Task: estimate the HSE12s result for Sc3SeS2 (100) [Immm] (7.4 Å film).
Answer: density of states within about 0.2 eV of the Fermi level 0.424 states/eV per atom

Task: estimate the r²SCAN+rVV10 result for HfZr2Ga2 (101) [P4/mbm] (11.5 Å film).
Answer: density of states within about 0.2 eV of the Fermi level 0.926 states/eV per atom

Task: estimate the DFT-HSE06 result for Hf2Zr7 [P-62m].
Answer: density of states within about 0.2 eV of the Fermi level 0.818 states/eV per atom

Task: estimate the HSE12s result for a (001) slab of Y3AlSe2 (about 13 Å thick (on the ordered crystal's own axes), with Sc for the outermost Y).
Answer: density of states within about 0.2 eV of the Fermi level 0.161 states/eV per atom

Q: What does HISS give for YZr2Ga [Cmcm]?
A: The density of states within about 0.2 eV of the Fermi level is 0.753 states/eV per atom.

Task: estimate the DFT-r2SCAN result for Sc5IrZn4 (101) [P4/mmm] (12.8 Å film).
Answer: density of states within about 0.2 eV of the Fermi level 0.704 states/eV per atom

Q: What does DFT (LDA) give for Pt4Pd3 (010) [Immm] (9.8 Å film)?
A: The density of states within about 0.2 eV of the Fermi level is 1.937 states/eV per atom.

Q: What does SOGGA give for LaNiSnSi [Cmcm]?
A: The density of states within about 0.2 eV of the Fermi level is 0.420 states/eV per atom.

Task: estimate the EV93 result for VPd5Cu4 (110) [P4/mmm] (8.5 Å film).
Answer: density of states within about 0.2 eV of the Fermi level 0.589 states/eV per atom, spin polarisation near the Fermi level 26.15 % and largest spin moment on one atom 1.997 μB

Task: estimate the DFT-r2SCAN result for LaNiBN (100) [P4/nmm] (3.7 Å film) (remark: doubtful).
Answer: density of states within about 0.2 eV of the Fermi level 0.555 states/eV per atom

Q: What does vdW-DF-cx give for MgSc3In (001) [Cmcm] (7.0 Å film)?
A: The density of states within about 0.2 eV of the Fermi level is 1.323 states/eV per atom.

Task: estimate the DFT-PBEsol result for U2Ru2Sn (100) [P4/mbm] (3.7 Å film).
Answer: density of states within about 0.2 eV of the Fermi level 3.237 states/eV per atom

Q: What does HSE06+D3(BJ) give for a free-standing 2D crystal of Ti2Sn3Se10 [C2/m] (1 layer) (remark: doubtful)?
A: The density of states within about 0.2 eV of the Fermi level is 0.163 states/eV per atom.

Q: What does DFT-HSE06 give for Mn2FeAl3 (110) [P4/mmm] (6.0 Å film)?
A: The density of states within about 0.2 eV of the Fermi level is 0.275 states/eV per atom, the spin polarisation near the Fermi level is -11.08 % and the largest spin moment on one atom is 3.844 μB.

Task: estimate the DFT-r2SCAN result for ZrNb3CN3 (11-20) [P3m1] (7.6 Å film).
Answer: density of states within about 0.2 eV of the Fermi level 0.550 states/eV per atom

Q: What does DFT-PBEsol give for YScPd2 (110) [P4/mmm] (9.5 Å film) (remark: doubtful)?
A: The density of states within about 0.2 eV of the Fermi level is 0.668 states/eV per atom.

Task: estimate the r²SCAN+D3(BJ)+SOC result for SrCuGe (11-20) [P-6m2] (10.4 Å film).
Answer: density of states within about 0.2 eV of the Fermi level 0.647 states/eV per atom

Q: What does r²SCAN+rVV10 give for the (010) surface of Zr2CoGa [P21/m] (3.7 Å film)?
A: The density of states within about 0.2 eV of the Fermi level is 0.858 states/eV per atom.

Q: What does DFT-PBEsol give for a (110) slab of Ta3Ag2 (about 7 Å thick, with Cu for the outermost Ag)?
A: The density of states within about 0.2 eV of the Fermi level is 0.725 states/eV per atom.

Q: What does DFT-HSE06 give for IrRhCo2 [I-4m2]?
A: The density of states within about 0.2 eV of the Fermi level is 0.635 states/eV per atom, the spin polarisation near the Fermi level is 5.80 % and the largest spin moment on one atom is 2.276 μB.

Task: estimate the SOGGA result for the (110) surface of Fe2PtAl3 [P4/mmm] (8.2 Å film).
Answer: density of states within about 0.2 eV of the Fermi level 0.678 states/eV per atom, spin polarisation near the Fermi level -48.98 % and largest spin moment on one atom 1.950 μB

Task: estimate the r²SCAN+rVV10 result for Y3CoAl3Sn2 (10-10) [P-62m] (12.4 Å film).
Answer: density of states within about 0.2 eV of the Fermi level 0.540 states/eV per atom

Task: estimate the r²SCAN+SOC result for Ca2Pd2Ag (100) [Immm] (6.7 Å film).
Answer: density of states within about 0.2 eV of the Fermi level 0.463 states/eV per atom

Task: estimate the DFT-HSE06 result for In4HgTe3 (010) [P2/c] (8.7 Å film).
Answer: density of states within about 0.2 eV of the Fermi level 0.281 states/eV per atom